Q: What does GGA-PBEsol give for LaO4Pa (R-3m)?
A: The magnetic moment is 0.00 μB/atom.

Task: estimate the HSE06 result for Al16CuLi15O32 (P3m1).
Answer: magnetic moment 0.00 μB/atom

Task: estimate the r²SCAN result for Li2SrB13 (Cmmm).
Answer: magnetic moment 0.00 μB/atom

Q: What does r²SCAN give for LiMgNaSiTe4 (I-4)?
A: The magnetic moment is 0.00 μB/atom.

Task: estimate the GGA-PBEsol result for As2Ir2Tl (I4/mmm).
Answer: magnetic moment 0.00 μB/atom

Q: What does r²SCAN give for Au2SrZn9 (I41/amd)?
A: The magnetic moment is 0.00 μB/atom.

Task: estimate the r²SCAN result for RhSbSe (P213).
Answer: magnetic moment 0.00 μB/atom

Q: What does r²SCAN give for MgO32Si16 (P2/m)?
A: The magnetic moment is 0.00 μB/atom.

Q: What does r2SCANh give for AgBa20O42ReW6 (R-3)?
A: The magnetic moment is 0.00 μB/atom.

Q: What does r²SCAN give for As3Zr4 (I-43d)?
A: The magnetic moment is 0.00 μB/atom.

Task: estimate the r²SCAN result for Li4O4Zr (Cmcm).
Answer: magnetic moment 0.00 μB/atom

Q: What does r²SCAN give for Ac5InNi2Pd2 (Cmcm)?
A: The magnetic moment is 0.00 μB/atom.

Q: What does r²SCAN give for O2PbZn (Pnnm)?
A: The magnetic moment is 0.00 μB/atom.

Q: What does r2SCAN+rVV10 give for BiRuO3(SeO4) (P-3)?
A: The magnetic moment is 0.00 μB/atom.

Q: What does r²SCAN give for O4PbSi (I41/amd)?
A: The magnetic moment is 0.00 μB/atom.

Task: estimate the GGA-PBEsol result for BaSc7Sb4S4 (Pmmm).
Answer: magnetic moment 0.00 μB/atom